When W4ReMo3Sn4 intermetallic (Amm2) ((100) in-plane biaxial strain of +0.75%) is calculated with DFT (r2SCAN), the DOS within ~0.4 eV of EF is 0.402 states/eV per atom, the energy relative to the unstrained structure is 2.263 meV per atom and the mean in-plane stress σ∥ (positive = tensile) is 2.470 GPa.
We ran DFT (r2SCAN) on Y5Cu4Ga intermetallic (P4/mmm) and found that its formation enthalpy is -0.3 eV/atom.